Computed values

We ran RPBE//rev-vdW-DF2 on COOH on Ir(211) with 9.1 preadsorbed CO per nm² (A = 1.09 nm²) (remark: the same calculation in rev-vdW-DF2 missed its lab check on clean surfaces) and found that its formation energy (against H2O(g), CH4(g) and H2(g)) is 2.76 eV and its change in adsorption energy from the clean surface (positive if weaker) is 1.44 eV.